Task: estimate the r²SCAN result for hexagonal FeNiP (space group P-62m).
Answer: theoretical density 7.16 g/cm³, formation energy ΔE_cp relative to the most competing phases 12 meV per atom, cohesive energy of the solid 4.66 eV atom⁻¹ and electronic DOS g(E_F) 0.42 per eV per atom

Task: estimate the r2SCAN+rVV10 result for zinc-blende BePo (space group F-43m).
Answer: theoretical density 7.24 g/cm³, formation energy ΔE_cp relative to the most competing phases -105 meV per atom and cohesive energy of the solid 3.28 eV atom⁻¹
Experiment gives it a density of 7.3 g/cm³ (sphalerite).

Task: estimate the r²SCAN result for trigonal GaAlN2 (space group P3m1).
Answer: theoretical density 4.75 g/cm³ and cohesive energy of the solid 5.14 eV atom⁻¹

Task: estimate the GGA-PBEsol result for orthorhombic Cs2SnTe4 (space group Pnma).
Answer: theoretical density 5.31 g/cm³ and formation energy ΔE_cp relative to the most competing phases -7 meV per atom
Measurements on Cs2SnTe4 (orthorhombic) find a density of 5.04 g/cm³ (single crystal, calculated from lattice parameters, X-ray).

Q: What does r²SCAN give for triclinic Cu3Re2O9 (space group P-1)?
A: The theoretical density is 5.83 g/cm³, the cohesive energy of the solid is 5.05 eV atom⁻¹ and the electronic DOS g(E_F) is 0.237 per eV per atom.

Task: estimate the r²SCAN result for tetragonal KCu3O4 (space group P4/mmm).
Answer: theoretical density 4.23 g/cm³, formation energy ΔE_cp relative to the most competing phases 41 meV per atom and cohesive energy of the solid 3.91 eV atom⁻¹

Task: estimate the r²SCAN result for orthorhombic InAlN2 (space group Pna21).
Answer: theoretical density 5.55 g/cm³, formation energy ΔE_cp relative to the most competing phases 14 meV per atom and cohesive energy of the solid 4.74 eV atom⁻¹

Q: What does r²SCAN give for cubic ZrOsTe (space group F-43m)?
A: The theoretical density is 10.73 g/cm³, the formation energy ΔE_cp relative to the most competing phases is 196 meV per atom and the cohesive energy of the solid is 5.91 eV atom⁻¹.

Q: What does r2SCAN+rVV10 give for ZnSnAs2 (space group P-4m2)?
A: The theoretical density is 5.56 g/cm³, the formation energy ΔE_cp relative to the most competing phases is -95 meV per atom and the cohesive energy of the solid is 3.06 eV atom⁻¹.
In the lab, ZnSnAs2 (chalcopyrite, I-42d) shows a density of 5.53 g/cm³ (pycnometric).

Task: estimate the r²SCAN result for rhombohedral Cd4ZnO5 (space group R3m).
Answer: theoretical density 6.44 g/cm³, formation energy ΔE_cp relative to the most competing phases 110 meV per atom and cohesive energy of the solid 3.22 eV atom⁻¹

Task: estimate the r2SCAN+rVV10 result for monoclinic CaBeI4 (space group P21/c).
Answer: theoretical density 4.17 g/cm³, formation energy ΔE_cp relative to the most competing phases 33 meV per atom and cohesive energy of the solid 3.20 eV atom⁻¹

Task: estimate the r²SCAN result for tetragonal Mg2Ti3Pt23 (space group P4/mmm).
Answer: theoretical density 18.33 g/cm³, cohesive energy of the solid 5.90 eV atom⁻¹ and electronic DOS g(E_F) 0.792 per eV per atom

Q: What does r2SCAN+rVV10 give for orthorhombic BaY4Sn4Se (space group Pmmn) (treated as non-magnetic)?
A: The theoretical density is 6.05 g/cm³, the cohesive energy of the solid is 4.78 eV atom⁻¹ and the electronic DOS g(E_F) is 0.438 per eV per atom.

Task: estimate the HSE result for triclinic La11AgNb4O28 (space group P1).
Answer: theoretical density 6.25 g/cm³

Q: What does r²SCAN give for tetragonal TaO(PO4) (space group P4/n)?
A: The theoretical density is 5.84 g/cm³, the formation energy ΔE_cp relative to the most competing phases is 20 meV per atom and the cohesive energy of the solid is 6.44 eV atom⁻¹.

Task: estimate the r2SCAN+rVV10 result for orthorhombic Bi2Se3 (space group Pmmn).
Answer: theoretical density 7.23 g/cm³, formation energy ΔE_cp relative to the most competing phases 155 meV per atom, cohesive energy of the solid 2.92 eV atom⁻¹ and electronic DOS g(E_F) 0.29 per eV per atom
In the lab, Bi2Se3 (R-3m) shows a density of 7.51 g/cm³ (298 K) and a cohesive energy of 2.62 eV per atom (heats of formation).

Task: estimate the r2SCAN+rVV10 result for rhombohedral Bi2ZnF12 (space group R-3).
Answer: theoretical density 5.91 g/cm³ and cohesive energy of the solid 3.30 eV atom⁻¹

Task: estimate the r²SCAN result for Ag2Si2O5 (space group I4/mcm).
Answer: theoretical density 4.00 g/cm³, formation energy ΔE_cp relative to the most competing phases 56 meV per atom and cohesive energy of the solid 5.26 eV atom⁻¹

Task: estimate the r²SCAN result for CaHg5Zn2S8 (space group P-42m).
Answer: theoretical density 6.00 g/cm³ and cohesive energy of the solid 2.57 eV atom⁻¹

Task: estimate the r²SCAN result for MnFe3Co4 (space group R-3m).
Answer: theoretical density 8.15 g/cm³, formation energy ΔE_cp relative to the most competing phases 292 meV per atom, cohesive energy of the solid 4.46 eV atom⁻¹ and electronic DOS g(E_F) 0.78 per eV per atom

Q: What does r2SCAN+rVV10 give for KNbTe2 (space group R3m)?
A: The theoretical density is 5.77 g/cm³, the formation energy ΔE_cp relative to the most competing phases is 35 meV per atom and the cohesive energy of the solid is 3.97 eV atom⁻¹.

Task: estimate the r2SCAN+rVV10 result for rhombohedral SrLa2Y5NiBi6S2 (space group R3m).
Answer: theoretical density 7.36 g/cm³, formation energy ΔE_cp relative to the most competing phases 41 meV per atom, cohesive energy of the solid 4.81 eV atom⁻¹ and electronic DOS g(E_F) 0.20 per eV per atom

Task: estimate the r²SCAN result for LiYAlPN4 (space group I-4).
Answer: theoretical density 4.06 g/cm³, formation energy ΔE_cp relative to the most competing phases 35 meV per atom and cohesive energy of the solid 5.32 eV atom⁻¹

Task: estimate the GGA-PBEsol result for Y3O2 (space group P63/mmc).
Answer: theoretical density 4.64 g/cm³, formation energy ΔE_cp relative to the most competing phases 85 meV per atom and electronic DOS g(E_F) 0.39 per eV per atom

Task: estimate the r²SCAN result for trigonal Sr9Lu3ScGa2O18 (space group P-3c1).
Answer: theoretical density 6.33 g/cm³, formation energy ΔE_cp relative to the most competing phases 26 meV per atom and cohesive energy of the solid 5.86 eV atom⁻¹

Task: estimate the r²SCAN result for trigonal Ta12Nb3Hg3N7 (space group P-31m).
Answer: theoretical density 14.52 g/cm³, formation energy ΔE_cp relative to the most competing phases 42 meV per atom, cohesive energy of the solid 6.82 eV atom⁻¹ and electronic DOS g(E_F) 0.30 per eV per atom

Q: What does r2SCAN+rVV10 give for tetragonal CuGa5S8 (space group P-42m)?
A: The theoretical density is 3.92 g/cm³, the formation energy ΔE_cp relative to the most competing phases is 5 meV per atom and the cohesive energy of the solid is 3.92 eV atom⁻¹.

Q: What does r2SCAN+rVV10 give for In2SiSe4 (space group I222)?
A: The theoretical density is 4.73 g/cm³, the formation energy ΔE_cp relative to the most competing phases is 99 meV per atom and the cohesive energy of the solid is 3.52 eV atom⁻¹.

Q: What does r²SCAN give for tetragonal Na4RhH4F (space group I4/m)?
A: The theoretical density is 2.56 g/cm³ and the cohesive energy of the solid is 2.67 eV atom⁻¹.

Q: What does GGA-PBEsol give for orthorhombic Nd2CuGa3 (space group Imm2)?
A: The theoretical density is 7.29 g/cm³, the formation energy ΔE_cp relative to the most competing phases is 30 meV per atom and the electronic DOS g(E_F) is 0.84 per eV per atom.

Task: estimate the r²SCAN result for Fe9Al2B9 (space group Cmcm).
Answer: theoretical density 6.34 g/cm³, formation energy ΔE_cp relative to the most competing phases 7 meV per atom and cohesive energy of the solid 5.53 eV atom⁻¹

Task: estimate the r²SCAN result for tetragonal NaPd4Si4 (space group I422).
Answer: theoretical density 5.81 g/cm³, cohesive energy of the solid 4.37 eV atom⁻¹ and electronic DOS g(E_F) 0.34 per eV per atom